Simulation summary

Within PBEsol, a substitutional Ni impurity at the Cu site in orthorhombic LaScCu4 (Cmmm) (1 in every 16 substituted) is found to have an energy of substitution of -0.24 eV.
Within vdW-DF, a substitutional Bi impurity at the Sn site in cubic La6Sn2NO (Fm-3m) (1 in every 8 substituted) (remark: doubtful: it includes the strain energy of another functional's geometry) is found to have an energy of substitution of 0.07 eV.
Within PBEsol, monoclinic CoPtAl2 (P21) is found to have a D(E) averaged from about 0.4 eV below to about 0.4 eV above EF of 0.634 states/eV per atom, a degree of spin polarisation around EF of -24.06 %, a Hill shear modulus of 75.58 GPa, a polycrystalline Young's modulus (Hill) of 198.9 GPa, a highest zone-center phonon frequency of the computed cell of 393.4 cm-1 and a highest spin moment of any atom of 0.564 μB.
A neutral Ge-on-Sn antisite (4-fold site) in Sn3Ge2SiN8 (Cm) (28-atom cell, from the pure elements) was studied in HSE06 (remark: doubtful: it includes the strain energy of another functional's geometry), where its E_f equals -0.21 eV.